We ran r2SCAN-D4//ωB97X-D3(BJ) on dissociative electron ionisation of isolated RhF2(OH) (products: RhF2, OH⁺, 2 e⁻) (remark: not checked against measurements) and found that its reaction threshold energy from thermochemistry at 0 K is 15.48 eV.
We ran ωB97M-V//ωB97X-D3(BJ) on the gas-phase dissociation MgCl(OMe)⁺ → Mg(OMe) + Cl⁺ (remark: not checked against measurements) and found that its dissociation energy at 0 K is 8.40 eV.